Simulation summary

| Formula | Symmetry | Case | Method | Remark | E$_{form}$ [eV per atom] | observed |
|---|---|---|---|---|---|---|
| CoPt | P63/mmc | spins ferromagnetic | PBEsol | - | -0.02 | CoPt (P4/mmm): formation enthalpy = -26.8 kJ/mol (ordered) |
| In$_{2}$Ga$_{3}$AuBi$_{6}$ | No. 156 | - | LDA | - | 0.09 | - |
| FePtNi$_{6}$ | No. 25 | - | PBEsol | - | -0.05 | - |
| LaY$_{4}$N$_{5}$ | No. 166 | - | PBE | - | -1.59 | - |
| Ge$_{3}$C | No. 115 | - | r2SCAN | - | 0.52 | - |
| CsLi$_{3}$O$_{2}$ | No. 164 | - | SevenNet-l3i5 (machine-learned potential) | - | -1.34 | - |
| L10 NiPd | No. 123 | - | LDA | - | 0.05 | - |
| Mg$_{2}$TiMnO$_{6}$ | No. 123 | - | PBE | not the ground state | -2.12 | - |
| Ta$_{2}$Mo | No. 69 | - | PET-OMAD-S (machine-learned potential) | - | -0.06 | - |
| ScZnInO$_{4}$ | No. 160 | - | PBE | - | -2.18 | - |
| GaAlAsSb | No. 160 | - | revTPSS | doubtful: it includes the strain energy of another functional's geometry | -0.22 | - |
| MoNbS$_{2}$Se$_{2}$ | No. 187 | - | PBE | doubtful: it includes the strain energy of another functional's geometry | -0.80 | - |
| MgCu$_{2}$Te$_{2}$ | No. 115 | - | LDA | - | -0.22 | - |
| W$_{3}$MoSi$_{8}$ | No. 10 | - | RPBE | doubtful: it includes the strain energy of another functional's geometry | -0.35 | - |
| ScYAl$_{2}$O$_{6}$ | No. 146 | - | PBE | - | -3.21 | - |
| Sn$_{4}$GeC$_{3}$ | No. 215 | - | PBEsol | - | 0.79 | - |